formula; case; method; remark; quadrupole coupling C_Q of ⁶⁷Zn [MHz]
underdense amorphous InGaZnO4 of density 4.75 g/cm³; "Zn atom (bonded to 4 O; 3.96 Å from the defect) at interstitial H (charge -1; as a hydroxyl; nearest metals Zn at 2.4 Å, In at 2.6 Å, In at 2.6 Å, In at 2.9 Å and Zn at 3.2 Å)"; HSE06 on r2SCAN geometries; "such values missed their lab check; a learned potential made the glass; it may ionize in a larger cell; metals trap two of the electrons, and in HSE06 such forms are almost never as stable as charge +1"; 18.7